{"compound": "Ni4Ta3", "space_group": "I4/mmm", "method": "TPSS", "density of states within about 0.2 eV of the Fermi energy [states/eV per atom]": 0.511}